Computed values

When orthorhombic TaNb3Pt4 (space group Fmm2, #42) is calculated with r2SCAN, the formation energy is -0.69 eV/atom.
We ran MACE-MPA-0 (machine-learned potential) on tetragonal MoAl4 (space group I4/m, #87) (remark: doubtful: the cell is unstable against strain in DFT) and found that its shear modulus (Hill average) is 85.02 GPa, its Young's modulus (Hill average) is 214.7 GPa, its elastic constant C11 is 238.8 GPa, its elastic constant C12 is 100.1 GPa, its elastic constant C13 is 117.2 GPa and its elastic constant C33 is 211.5 GPa.